Calculated properties

cubic MgCrZn$_4$ (F$\bar{4}$3m)
functional: r²SCAN
electrons per atom (filled shells, Cr 3d): 5.2
band centre from the Fermi level (filled shells, Cr 3d): -2.05 eV
electrons per atom (filled shells, Zn 3d): 10
band centre from the Fermi level (filled shells, Zn 3d): -7.90 eV

MgNb2Pd9 (P4/mmm)
functional: r²SCAN
elastic constant (C11): 271 GPa
elastic constant (C12): 146 GPa
elastic constant (C13): 141 GPa
elastic constant (C33): 256 GPa
elastic constant (C44): 103 GPa
elastic constant (C66): 110 GPa

orthorhombic CaCu$_2$GaSi (Imm2)
functional: r²SCAN
mean Bader charge (Ca): 1.39 e
mean Bader charge (Cu): -0.40 e
mean Bader charge (Ga): -0.01 e
mean Bader charge (Si): -0.58 e

PtCu5Zn6 (Cmmm)
functional: r²SCAN
plasma frequency: 7.59 eV
rms Fermi velocity: 10.6 ×10⁵ m/s
resistivity times mean free path: 9.26 ×10⁻¹⁶ Ω m²
lowest plasma frequency: 7.24 eV
highest plasma frequency: 7.86 eV
resistivity times mean free path along best axis: 8.52 ×10⁻¹⁶ Ω m²